First-principles data

CaSe$_{3}$ [Cmcm] was studied in HSE12s, where its directionally averaged hole effective mass (harmonic mean) equals 0.356 m0.

Within GGA-PBEsol, Au$_{2}$MgGeS$_{2}$Se$_{2}$ [C2] is found to have a directionally averaged hole effective mass (harmonic mean) of 0.335 m0, a Hill-averaged shear modulus G$_{H}$ of 11.32 GPa, a VRH-averaged elastic modulus E of 28.75 GPa, a polycrystalline Poisson's ratio ν (Hill average) of 0.270 and a v$_{L}$ (polycrystal) of 2.376 km/s.

HfSe$_{2}$IBr [C2] was studied in rVV10, where its directionally averaged hole effective mass (harmonic mean) equals 1.328 m0, its Hill-averaged shear modulus G$_{H}$ equals 12.17 GPa, its VRH-averaged elastic modulus E equals 30.89 GPa, its highest Γ-point phonon frequency of the simulation cell equals 287.3 1/cm, its enthalpy of mixing ΔH$_{mix}$ from the C2/m end members HfSe$_{2}$I$_{2}$ and HfSe$_{2}$Br$_{2}$ equals 9.102 meV/atom and its polycrystalline Poisson's ratio ν (Hill average) equals 0.269.

InIBr$_{2}$ [Cm] was studied in r2SCAN+rVV10 (remark: doubtful), where its directionally averaged hole effective mass (harmonic mean) equals 1.249 m0.

CaSr$_{2}$BaS$_{4}$ [Cmmm] was studied in HSE, where its directionally averaged hole effective mass (harmonic mean) equals 0.538 m0 and its enthalpy of mixing ΔH$_{mix}$ from the Cmmm end members BaSr$_{3}$S$_{4}$ and BaCa$_{3}$S$_{4}$ equals -4.348 meV/atom.

GaAcF$_{6}$ [R-3m] was studied in TASK (remark: doubtful), where its directionally averaged hole effective mass (harmonic mean) equals 2.720 m0.

Within TASK, Zn$_{2}$HgCdS$_{4}$ [I-4] is found to have a directionally averaged hole effective mass (harmonic mean) of 0.401 m0.

RbCsO$_{2}$ [Imm2] was studied in DFT-LDA, where its directionally averaged hole effective mass (harmonic mean) equals 1.498 m0.